Calculated properties

Crystal & Space group & Theory & Bulk modulus [GPa] & experiment \\
\hline
Th35N36 & P4/mmm & r²SCAN & 179 & - \\
KCuHfS$_3$ & Cmcm & r²SCAN & 45 & - \\
Ti8Fe8Co15 & F-43m & r²SCAN & 170 & - \\
Mo3Co2AsN & Fd-3m & r²SCAN & 279 & - \\
Cu$_3$MgCdIn$_3$Si$_4$S$_{16}$ & P$\bar{4}$ & r²SCAN & 45 & - \\
Mg7Ge9O24 & P1 & r²SCAN & 97 & - \\
2H-tungsten disulfide & P6$_3$/mmc & r²SCAN+D4 & 58 & bulk modulus = 61 GPa \\
Pb$_2$ZnTeF$_4$ & Pmn2$_1$ & r²SCAN & 46 & - \\
VCoAs & Pnma & r²SCAN & 172 & - \\
PaPd6Bi & P4/mmm & LDA & 175 & - \\
LaCo$_2$As$_2$ & I4/mmm & r²SCAN & 100 & - \\
Ba$_3$CaLaFe$_5$O$_{13}$ & P4/mmm & r²SCAN+U & 137 & - \\
Zn3CoSe4 & Pmc21 & r²SCAN & 65 & - \\
lutetium oxyhydroxide & Pmn2$_1$ & r²SCAN & 118 & - \\
Co$_5$Pt$_6$Si & P$\bar{3}$m1 & r²SCAN & 230 & - \\
CaBiAlTiO$_6$ & R3 & r²SCAN & 137 & - \\
CrB-type HfAl & - & r²SCAN & 124 & - \\
LiNi$_2$Al & Fm$\bar{3}$m & r²SCAN & 130 & - \\
Si$_3$CO$_4$ & C2/c & r²SCAN & 69 & - \\
Mg$_3$Pt$_{17}$Ga$_4$ & Pmmm & r²SCAN & 214 & - \\
TiWN$_4$H$_2$ & Pm & r²SCAN+rVV10 & 82 & - \\
WSiO5 & C2/c & r²SCAN & 84 & - \\
ZnIn$_2$GeN$_4$ & I$\bar{4}$ & r²SCAN & 160 & - \\
Hf$_2$Zr$_3$Ge$_5$ & Cmcm & r²SCAN & 133 & - \\
Sr$_2$CoUO$_6$ & P2$_1$/c & r²SCAN+U & 127 & - \\
Zr$_6$Co$_{16}$Ge$_7$ & Fm$\bar{3}$m & r²SCAN & 175 & - \\
LiAgCdSiS4 & I-4 & r²SCAN+rVV10 & 54 & - \\
BaLaHOF$_2$ & P4/nmm & r²SCAN+rVV10 & 75 & - \\
tetragonal WSi2 & I4/mmm & r²SCAN & 235 & bulk modulus = 222 GPa \\
Hf$_2$ZrNbWC$_5$ & R3m & r²SCAN & 283 & - \\
MoPt$_2$ & P2/m & r²SCAN & 281 & - \\
Sr$_7$Pt$_4$Ag$_2$Sb$_6$Cl$_2$ & R$\bar{3}$m & r²SCAN+rVV10 & 57 & - \\